Si(001)-(2×1)-Cl surface with the in-plane lattice strained −1.5% from its unstrained value, reaction GeH4(g) + Cl* → H* + GeH3Cl(g) (exchange with a surface group; the two bonds swap partners) at a surface Si atom, lateral cell area of 2.29 nm² by ωB97M-V//r2SCAN+rVV10 (remark: not checked against measurements) → energy of adsorption before reaction, with negative values for bound states -0.16 eV, E(separated products) − E(separated reactants) 0.23 eV, E(adsorbed products) − E(separated reactants), before desorption 0.18 eV